Computed values

At the r²SCAN+rVV10 level, a polar o-phase (Pca21) HfO2 (001) film with 6 layers of metal ions and vacuum on both sides (polar axis c, with 2 × (O added as a peroxide) on each face per 26 Å² cell, faces named by its polarization as cut) (remark: not checked against measurements; the film left that phase as it relaxed, and what it became depends on the search; rough) shows an energy of an S = 1 state with respect to the S = 0 state of 3.1 eV.